Calculated properties

Crystal & Case & Functional & Remark & Result \\
\hline
interstitial H near the interface of amorphous SiO2 on monolayer MoS2 & 0.4 Å into the monolayer MoS2 from interface 1, bonded to 1 O at charge +1, bonded to 1 S at charge -1 & HSE06+D3(BJ) & one site in one model; its depth differs with its charge & net spin moment of the cell at charge +1 0.00 μ_B; distance from the H atom to its nearest bonded neighbor, O, in the +1 charge state 0.987 Å; IAO atomic charge of H for the defect in charge state +1 0.41 e \\
an O vacancy with added N near the interface of amorphous SiO2 on β-Ga2O3(-201) & 1.0 Å into the β-Ga2O3 from interface 1 & hybrid DFT (HSE06) & one site in one model & net spin moment of the cell at charge 0 1 μ_B; distance from the N atom to its nearest bonded neighbor, Ga, in the 0 charge state 1.878 Å; IAO atomic charge of N for the defect in charge state 0 -0.59 e; Hirshfeld spin population of the most spin-polarized atom, N, charge state 0 0.80 μ_B \\
N replacing O, plus added H, near the interface of an amorphous Al$_2$O$_3$ layer on amorphous In$_3$GaZn$_2$O$_8$ & in the amorphous In$_3$GaZn$_2$O$_8$, 2.4 Å away from interface 1 & hybrid DFT (HSE06) & one site in one model; the passivant doesn't stay bonded at the defect; its depth differs with its charge & net spin moment of the cell at charge +5 1 μ_B; Hirshfeld spin population of the most spin-polarized atom, N, charge state +5 0.60 μ_B \\
C substituting for Si close to the interface of SiO$_2$ with the polar 4H-SiC surfaces & 2.3 Å into amorphous SiO$_2$ from interface 2 (C face, (000-1), of 4H-SiC), site bonded to 4 O & hybrid DFT (HSE06) & one site in one model & net spin moment of the cell at charge 0 0.00 μ_B; distance from the C atom to its nearest bonded neighbor, O, in the 0 charge state 1.262 Å; IAO atomic charge of C for the defect in charge state 0 0.81 e \\
gallium on the arsenic site near the HfO$_2$/GaAs(110) interface & depth 1.1 Å into GaAs from interface 1 (top GaAs(110)/HfO$_2$ interface), bonded to 3 Ga and 1 Hf & hybrid DFT (HSE06) & one site in one model & net spin moment of the cell at charge -2 0.00 μ_B; shortest bond length of the Ga atom, to Ga, charge state -2 2.419 Å; IAO atomic charge of Ga for the defect in charge state -2 -0.64 e \\
V_Ga near the SiO$_2$/GaN(1-100) interface & depth 3.4 Å in GaN from interface 2, 4 N nearest neighbours & hybrid DFT (HSE06) & one site in one model & net spin moment of the cell at charge 0 3 μ_B; minimum N–N distance across the vacancy (q = 0) 3.39 Å; Hirshfeld spin population of the most spin-polarized atom, N, charge state 0 0.73 μ_B \\
C on Si's site with added H near the interface of pseudomorphic Si0.75Ge0.25 on Si(001) & z = 3.4 Å into Si$_{0.75}$Ge$_{0.25}$, with z = 0 at interface 1 & hybrid DFT (HSE06) & one site in one model & net spin moment of the cell at charge +1 0.00 μ_B \\
defect complex V_In + 2 H near the heterointerface of an amorphous HfO$_2$ film on amorphous In$_2$O$_3$ & in the amorphous In$_2$O$_3$, 3.0 Å away from interface 1 & hybrid DFT (HSE06) & one site in one model & net spin moment of the cell at charge +2 1 μ_B; Hirshfeld spin population of the most spin-polarized atom, O, charge state +2 0.61 μ_B \\
a regular As-As bond with added H and F near the interface of Al2O3 on As-terminated In0.5Ga0.5As(001) & 1.2 Å into the In0.5Ga0.5As from interface 1, the upper As-terminated (001) face of In0.5Ga0.5As against Al2O3 & hybrid DFT (HSE06) & one site in one model & net spin moment of the cell at charge +1 1 μ_B; Hirshfeld spin population of the most spin-polarized atom, As, charge state +1 0.55 μ_B \\
C_i in the interfacial region of Si$_4$O$_5$N$_2$ on Si(001) & 0.7 Å into the Si from interface 2, bonded to 1 H + 3 Si at charge +2, bonded to 3 Si at charge -2 & hybrid DFT (HSE06) & one site in one model; its rebonding leaves an atom further out short of a bond & net spin moment of the cell at charge -2 0.00 μ_B; distance from the C atom to its nearest bonded neighbor, Si, in the -2 charge state 1.790 Å; IAO atomic charge of C for the defect in charge state -2 -1.15 e \\
extra H atom at an interstitial site near the amorphous HfO$_2$/amorphous SiO$_2$ interface & depth of 3.4 Å in amorphous SiO$_2$ from interface 1, 1 O neighbor(s) in charge state +1, 1 Si neighbor(s) in charge state -1 & hybrid DFT (HSE06) & one site in one model & net spin moment of the cell at charge 0 1 μ_B; distance from the H atom to its nearest bonded neighbor, Si, in the 0 charge state 1.796 Å; IAO atomic charge of H for the defect in charge state 0 0.08 e; Hirshfeld spin population of the most spin-polarized atom, H, charge state 0 0.45 μ_B \\
extra H atom at an interstitial site near the amorphous La$_2$O$_3$/amorphous SiO$_2$ interface & in amorphous La$_2$O$_3$, 5.5 Å away from interface 1, relaxed coordination 1 × La + 1 × O in charge state +2 and 4 × La in charge state -1 & hybrid DFT (HSE06) & one site in one model; its depth differs with its charge & net spin moment of the cell at charge +1 0.00 μ_B; distance from the H atom to its nearest bonded neighbor, O, in the +1 charge state 0.982 Å; IAO atomic charge of H for the defect in charge state +1 0.36 e \\
interfacial N dangling bond backed by two Ga and one Al, with F added, in Si$_3$N$_4$ on the polar faces of Al$_{0.25}$Ga$_{0.75}$N & interface 2 (Si$_3$N$_4$ on N-polar Al$_{0.25}$Ga$_{0.75}$N(000-1)), 1.1 Å into the Al$_{0.25}$Ga$_{0.75}$N & hybrid DFT (HSE06) & one site in one model & net spin moment of the cell at charge +2 0.00 μ_B; distance from the F atom to its nearest bonded neighbor, N, in the +2 charge state 1.441 Å; IAO atomic charge of F for the defect in charge state +2 -0.23 e \\
W_Si point defect near the interface of SiO$_2$ on Si$_3$N$_4$ & mixed N/O coordination (1 N, 3 O), 1.2 Å inside a-SiO$_2$ from interface 2 & hybrid DFT (HSE06) & one site in one model & net spin moment of the cell at charge +1 1 μ_B; distance from the W atom to its nearest bonded neighbor, O, in the +1 charge state 1.833 Å; IAO atomic charge of W for the defect in charge state +1 1.80 e; Hirshfeld spin population of the most spin-polarized atom, W, charge state +1 0.79 μ_B \\
Ga dangling bond (backed by two As and one O) with Si in place of the Ga near the interface of Al2O3 on Ga-terminated GaAs(001) & 0.5 Å from interface 2 on the GaAs side, bottom cation-terminated GaAs(001) surface in contact with Al$_2$O$_3$ & hybrid DFT (HSE06) & one site in one model & net spin moment of the cell at charge +1 1 μ_B; distance from the Si atom to its nearest bonded neighbor, O, in the +1 charge state 1.659 Å; IAO atomic charge of Si for the defect in charge state +1 0.67 e; Hirshfeld spin population of the most spin-polarized atom, Si, charge state +1 0.51 μ_B \\
V_O with 2 N substituting for 2 adjacent O, near the amorphous HfO$_2$/amorphous In$_3$GaZn$_2$O$_8$ interface & in the amorphous HfO$_2$, 0.1 Å away from interface 1 & hybrid DFT (HSE06) & one site in one model; involves a charge at which two N have bonded as N2 or its anion; the defect moves or rebonds away from this site & net spin moment of the cell at charge +6 0.00 μ_B \\